Relaxed structures from a DFT study of gaseous S(NEt2)2; name: bis(diethylamido)sulfur

They can include metastable forms and fragments. An ion may have rearranged or come apart. Learned potentials proposed many of the starting structures.

The neutral form of S(NEt2)2 (8 C, 20 H, 2 N and 1 S atoms, singlet), relaxed in ωB97X-D3(BJ):
31
pbc="F F F"
S -0.911 0.857 0.416
C -1.056 -1.217 2.777
C 0.264 -0.782 2.159
N 0.232 0.581 1.617
C 1.575 1.107 1.35
C 1.603 2.612 1.124
H -1.861 -1.258 2.029
H -1.365 -0.512 3.563
H -0.95 -2.218 3.225
H 1.047 -0.796 2.935
H 0.587 -1.501 1.379
H 2.191 0.864 2.231
H 2.035 0.577 0.492
H 1.154 3.138 1.98
H 2.644 2.954 1.009
H 1.045 2.899 0.222
C 1.463 -0.11 -2.499
C 0.172 0.574 -2.056
N -0.452 -0.068 -0.9
C -1.207 -1.292 -1.166
C -2.615 -1.049 -1.708
H 2.207 -0.103 -1.688
H 1.896 0.408 -3.371
H 1.288 -1.158 -2.788
H 0.378 1.619 -1.781
H -0.538 0.61 -2.905
H -0.627 -1.904 -1.878
H -1.262 -1.874 -0.234
H -3.131 -2.003 -1.904
H -2.591 -0.479 -2.65
H -3.212 -0.479 -0.979

The cation of S(NEt2)2 (8 C, 20 H, 2 N and 1 S atoms, charge +1, doublet), relaxed in ωB97X-D3(BJ):
31
pbc="F F F"
S -0.775 1.246 0.171
C -1.076 -1.647 2.178
C -0.935 -0.152 2.428
N -0.088 0.53 1.424
C 1.368 0.641 1.661
C 1.722 1.784 2.602
H -0.096 -2.15 2.166
H -1.588 -1.846 1.223
H -1.676 -2.106 2.978
H -1.921 0.338 2.431
H -0.481 0.046 3.41
H 1.705 -0.328 2.062
H 1.862 0.77 0.687
H 1.235 1.666 3.581
H 2.81 1.81 2.769
H 1.417 2.752 2.176
C 0.195 1.277 -3.339
C -0.966 0.916 -2.421
N -0.52 0.3 -1.162
C 0.251 -0.944 -1.168
C -0.454 -2.053 -1.94
H 0.902 1.952 -2.835
H -0.196 1.793 -4.228
H 0.738 0.385 -3.684
H -1.548 1.813 -2.154
H -1.663 0.212 -2.901
H 1.242 -0.726 -1.601
H 0.403 -1.232 -0.122
H 0.127 -2.981 -1.834
H -0.53 -1.832 -3.014
H -1.464 -2.235 -1.542

The anion of S(NEt2)2 (8 C, 20 H, 2 N and 1 S atoms, charge -1, doublet), relaxed in ωB97X-D3(BJ):
31
pbc="F F F"
S -1.987 1.068 -0.668
C -0.645 -1.136 3.445
C -0.235 -0.339 2.212
N 0.616 0.77 2.548
C 0.995 1.513 1.378
C 1.885 2.702 1.72
H -1.189 -0.494 4.157
H 0.236 -1.545 3.967
H -1.305 -1.975 3.167
H 0.27 -0.988 1.467
H -1.12 0.046 1.658
H 1.496 0.838 0.653
H 0.074 1.83 0.839
H 2.813 2.376 2.219
H 2.157 3.263 0.81
H 1.361 3.392 2.402
C 1.414 -0.35 -2.405
C 0.168 0.493 -2.128
N -0.666 -0.037 -1.063
C -1.128 -1.402 -1.279
C -1.97 -1.641 -2.538
H 1.966 -0.548 -1.471
H 2.089 0.183 -3.098
H 1.17 -1.321 -2.866
H 0.474 1.502 -1.808
H -0.401 0.645 -3.074
H -0.252 -2.082 -1.286
H -1.725 -1.668 -0.393
H -2.381 -2.667 -2.545
H -1.378 -1.511 -3.46
H -2.802 -0.92 -2.558
